Computed values

[derived from r2SCAN, and from the RPA on the lowest face (on RPBE's orbitals, with r2SCAN's relaxation)] intermetallic Tc2Al in I4/mmm: ratio of shear modulus times atomic spacing to surface energy by the RPA = 11.4
[derived from r2SCAN, and from the RPA on the lowest face (on RPBE's orbitals, with r2SCAN's relaxation)] vanadium germanide (V7Ge) in Pm-3: ratio of shear modulus times atomic spacing to surface energy by the RPA = 8.1
[derived from r2SCAN, and from the RPA on the lowest face (on RPBE's orbitals, with r2SCAN's relaxation)] tungsten silicide (WSi) in P4/nmm: ratio of shear modulus times atomic spacing to surface energy by the RPA = 16.0
[derived from r2SCAN, and from the RPA on the lowest face (on RPBE's orbitals, with r2SCAN's relaxation)] intermetallic LaNi2Ga3 in P6/mmm: ratio of shear modulus times atomic spacing to surface energy by the RPA = 11.1